First-principles data

famatinite Cu₃SbS₄; r2SCAN; ∂P_a/∂T at constant strain at 300 K: 2.6 MPa/K; thermal pressure coefficient along the b axis at 300 K: 2.6 MPa/K; thermal pressure coefficient along the c axis at 300 K: 2.6 MPa/K
AlAgSrF₆ [P3̄1c, no. 163], electrons in the conduction band; HSE06 + spin-orbit coupling; Seebeck coefficient at 600 K and a carrier concentration of 1e+18 cm⁻³: -514 μV K⁻¹; Seebeck coefficient at 600 K and a carrier concentration of 1e+19 cm⁻³: -317 μV K⁻¹; Seebeck coefficient at 600 K and a carrier concentration of 1e+20 cm⁻³: -141 μV K⁻¹
ordered Sr₀.₇₅Ca₀.₂₅Te [Cmmm, no. 65]; r²SCAN + spin-orbit coupling; undoped electrical conductivity over relaxation time along the a axis at 900 K: 0.00012 ×10¹⁸ per Ω m s; ratio of b-axis electrical conductivity to relaxation time at 900 K without doping: 0.00012 ×10¹⁸ per Ω m s; undoped electrical conductivity over relaxation time along the c axis at 900 K: 0.00012 ×10¹⁸ per Ω m s
Rb3InS3 [C2/m]; r²SCAN+rVV10; minimum indium–sulfur bond distance d_min: 2.42 angstrom; minimum rubidium–sulfur bond distance d_min: 3.15 angstrom